Computed values

YB12 (yttrium dodecaboride) [Fm-3m, no. 225], r2SCAN structure by r2SCAN + Boltzmann transport with a constant mean free path (remark: this method missed its lab check) → nH(295 K) from the magnitude of the mean Hall coefficient 1.32 ×10²² cm⁻³, Hall mobility per nanometre of carrier mean free path (T = 295 K) 2.55 cm²/(V s)
Ni(100) by r2SCAN+rVV10 → work function φ 5.06 eV
electron attachment to an isolated Ti(SH)3 molecule with dissociation into neutral Ti(SH)2 and the SH⁻ anion by r2SCAN-D4//ωB97X-D3(BJ) (remark: not checked against measurements) → thermochemical reaction threshold ΔE(0 K) 1.30 eV
hydroxylated cubic bixbyite In2O3(111) with 3.4 bridging OH groups per nm², reaction O-ZnEt* + H2O → O-Zn(OH)* + C2H6 (co-reactant's ligand exchange; following O-H* + ZnEt2 → O-ZnEt* + C2H6; the grafted Zn is bonded to one O and one OH of the surface), 1.78 nm² cell by rev-vdW-DF2//r2SCAN+rVV10 (remark: r2SCAN+rVV10 missed its lab check on barriers) → activation barrier from the adsorbed state 1.35 eV, transition state energy with respect to the isolated reactants 0.43 eV, activation energy of the reverse reaction starting from the adsorbed products 0.93 eV
reaction Ni(N2)(g) → Ni(g) + N2(g) by B2GP-PLYP-D3(BJ)//ωB97X-D3(BJ) (remark: not checked against measurements) → bond dissociation energy (BDE) at 0 K 1.47 eV
cubic zinc-blende AlN with 16.7% of the cations substituted by Zn and 16.7% by Zr, stress-free, one quasi-random Al32Zn8Zr8N48 cell by r2SCAN+rVV10 (remark: not checked against measurements) → lattice parameter a 4.501 Å
(C_O + F) near the a-SiO2/a-InGaZnO4 interface (model 2), 2.0 Å into the amorphous InGaZnO4 from interface 1 by HSE06 hybrid DFT (remark: one site in one model) → total spin moment in charge state +1 0.00 μ_B
[Cu(C2H8N2)(H2O)]⁺ in aqueous solution, distorted trigonal planar, singlet, ligand bound by 2 amine N; ligand, in any protonation state: ethylenediamine by ωB97M-V/SMD//B3LYP-D4 with no outer waters → intrinsic atomic orbital partial charge on copper 0.72 e, intrinsic atomic orbital charge on the ethylenediamine ligand 0.19 e, IAO charge on the water ligand 0.09 e, max q_IAO(H) 0.438 e